Simulation summary

Task: estimate the r2SCAN on r2SCAN+rVV10 geometries result for a free-standing α-PbO2-type (Pbcn) TiO2(100) slab with 2 cation layers (indexed with a = 4.5 Å, b = 5.5 Å, c = 4.9 Å, no adsorbates) (remark: not checked against measurements; these methods wrongly put other TiO2 phases below rutile).
Answer: energy of the crystal that it was cut from relative to the bulk rutile (P42/mnm) phase -19.5 meV per cation